{"formula": "GaN(10-10) terminated with one F per top Ga and one H per top N, after adsorption of 1.0 HF per nm²", "case": "A = 0.99 nm² per surface cell", "xc": "r2SCAN+rVV10", "highest occupied level of the slab's upper half (relative to vacuum) [eV]": -8.13, "lowest unoccupied level of the slab's upper half (relative to vacuum) [eV]": -5.20}